First-principles data

SevenNet-l3i5 (machine-learned potential) gives Cu3Se2 (No. 155) (on the lattice of Pd3Se2) an elastic stiffness coefficient c44 of 11.99 GPa, an isotropic Poisson ratio (VRH) of 0.308, a polycrystalline longitudinal sound velocity of 2.835 km/s, a vt (polycrystal) of 1.494 km/s and a Debye temperature ΘD from the average sound velocity of 184.1 K. MACE-MPA-0 (machine-learned potential) predicts that Al3Co3Ta2 (No. 99) has an elastic stiffness coefficient c44 of 107.1 GPa, an isotropic Poisson ratio (VRH) of 0.283, a polycrystalline longitudinal sound velocity of 5.410 km/s, a vt (polycrystal) of 2.975 km/s and a Debye temperature ΘD from the average sound velocity of 410.7 K.